Calculated properties

We ran DFT-HSE06 on Ba$_4$N$_2$S (Fd$\bar{3}$m) and found that its theoretical band gap is 1.5 eV.
When Zr$_2$N$_2$O (I4/mmm) ((100) in-plane biaxial strain of +2%) is calculated with DSH, the theoretical band gap is 3.5 eV.
We ran DFT-HSE06 on Ga$_2$AlIn$_2$P$_4$As (Cm) (+2.4% [100] uniaxial strain) and found that its theoretical band gap is 1.8 eV.
We ran GW (G₀W₀@HSE06) on Sn$_2$HfO$_6$ (P$\bar{3}$1m) and found that its theoretical band gap is 5.3 eV.